r²SCAN+rVV10 run on a rearranged form of fluorinated α-Al2O3(1-102), with terminal F and bridging F, after adsorbing 6.6 HF per nm², 1.22 nm² cell (remark: a rebuilt layer, which a real surface needn't reach; from a provisional projection) finished: mean ICOHP(F–Al) for added F with 1 Al and 1 H neighbours = -5.43 eV, ICOBI F–Al bond order averaged over added F with 1 Al and 1 H neighbors = 0.40, mean ICOHP(F–H) for added F with 1 Al and 1 H neighbours = -5.63 eV, avg. F–H ICOBI, added F coordinated by 1 Al and 1 H atoms = 0.39
r²SCAN+rVV10 run on AlN(0001), with OH on three in four of the top Al atoms and H2O on the rest, after adsorbing 2.0 HF per nm², 1.00 nm² cell (remark: a rebuilt layer, which a real surface needn't reach; from a provisional projection; the polar slab has an unscreened field; the starting surface has a lower form) finished: mean ICOHP for F-Al pairs where the added F binds to 1 Al = -7.37 eV, ICOBI bond index of the F–Al bonds, averaged over added F with Al coordination number 1 = 0.59